First-principles data

Formula, Symmetry, System, Method, Result, observed
Cs2Li3GaO4, "Ibam, orthorhombic", -, r²SCAN, mass density 4.70 g cm⁻³; energy above the lowest-energy combination of other phases -26 meV atom⁻¹; energy of cohesion 3.95 eV/atom, -
GdB2, "P6/mmm, hexagonal", -, GGA-PBE, magnetic moment 0.0 μB/atom, -
Sr4Fe3SnO12, R-3, -, r2SCAN+U, mass density 5.76 g cm⁻³; energy above the lowest-energy combination of other phases 34 meV atom⁻¹; density of states at the Fermi energy 0.12 per eV per atom, -
ZnMn2PN4, "I-42m, tetragonal", -, r²SCAN, magnetic moment 0.0 μB/atom, -
BeMnF4, "I41/amd, tetragonal", "double counting: following, kelvin: 300", "PBEsol+DMFT at 300 K, paramagnetic", band gap of the paramagnetic state from DMFT 8.3 eV; largest long-lived local moment along one axis in paramagnetic DMFT 4.9 Bohr magnetons; largest equal-time local moment along one axis in DMFT 4.94 Bohr magnetons, -
Tm2CuSb4, "P-4m2, tetragonal", -, r²SCAN, average volume per atom 25 Å^3/atom, -
CsMg4P3, "Amm2, orthorhombic", -, HSEsol, average volume per atom 26 Å^3/atom, -
SiH3Br, "Cmc21, orthorhombic", -, HSE, theoretical minimum direct band gap 6.07 eV, -
CsAgTiO3, "C2/c, monoclinic", -, HSE, enthalpy of formation -2.1 eV/atom, -
Zn3Al2Te6, "P31m, trigonal", -, HSEsol, theoretical band-gap energy 2.4 eV, -
Cs2WO4, C2/m, -, HSE, enthalpy of formation -2.2 eV/atom, -
ThRuTe, "F-43m, cubic", -, r²SCAN, mass density 10.27 g cm⁻³; energy of cohesion 5.67 eV/atom, -
RbGa3S5, "I212121, orthorhombic", -, r²SCAN, enthalpy of formation -1.0 eV/atom, -
MnFeF5, "C2, monoclinic", -, r2SCAN+U fit to orders, width of the magnon spectrum from mapping the energies of magnetic orders onto a spin model 46 meV; θCW (fit to energies of magnetic configurations) -444 K; spin-wave velocity vsw from exchange constants fitted to different magnetic orders 14.9 km/s; T_N^MF (total-energy mapping) 387 K, -
anti-CdI2-type Ti2O, "P-3m1, trigonal", -, GGA-PBEsol, mass density 5.20 g cm⁻³; density of states at the Fermi energy 0.34 per eV per atom, "density 5 g/cm³ (hexagonal, X-ray density)"
Gd2Mg3Au5, "R-3m, rhombohedral", -, r2SCAN+rVV10, mass density 11.30 g cm⁻³; energy of cohesion 4.01 eV/atom; density of states at the Fermi energy 0.442 per eV per atom, -